| compound | symmetry | system | method | result | measured |
|---|---|---|---|---|---|
| sodium nickel oxide (NaNi4O8) | C2/m | (10-1) surface | DFT-r2SCAN | specific surface energy 0.75 J/m2 | - |
| zirconium nitride (Zr3N2) | R-3c | - | DFT-r2SCAN | magnetization M 0.00 μB/atom | - |
| Cu2ZnGeS4 | P-42m | - | DFT-r2SCAN | atomic volume 18.5 Å³ per atom | - |
| Ti5Cu8Ga3 intermetallic | Pm-3m | - | DFT-r2SCAN | heat of formation -0.20 eV atom⁻¹ | - |
| hafnium nickel nitride (HfNi2N) | P21/c | - | DFT-r2SCAN | volumetric mass density 11.38 g cm⁻³; decomposition energy (negative if stable) 54 meV/atom; cohesive energy E_c 6.03 eV atom⁻¹; D(E_F) 0.71 per eV per atom | - |
| titanium vanadium nitride (Ti7V6N12) | R-3 | - | DFT-r2SCAN | heat of formation -1.63 eV atom⁻¹ | - |
| magnesium zirconium nitride (MgZrN2) | R-3m | - | DFT-HSE06 | calculated energy gap 2.04 eV | - |
| titanium vanadium nitride (Ti2VN3) | Immm | - | DFT-r2SCAN | highest magnetic moment on any atom 1.35 Bohr magnetons; net magnetization 0.00 T; abs((N_↑ − N_↓)/(N_↑ + N_↓)) at E_F 0.00 %; energy gain of the FM state over the most stable alternative spin configuration -56 meV per magnetic atom | - |
| Cu2SiO5 | P21 | - | DFT-r2SCAN | volumetric mass density 4.22 g cm⁻³; decomposition energy (negative if stable) 152 meV/atom; cohesive energy E_c 4.71 eV atom⁻¹ | - |
| zinc gallium oxide (ZnGa2O2) | P21/c | - | DFT-r2SCAN | heat of formation -1.34 eV atom⁻¹ | - |
| Mn3Pt intermetallic | P63/mmc | - | DFT-r2SCAN | bulk modulus 120 GPa | Mn3Pt (Pm-3m): bulk modulus = 111 GPa |
| AlCrO4F | Cmc21 | - | r²SCAN+rVV10 | heat of formation -2.54 eV atom⁻¹ | - |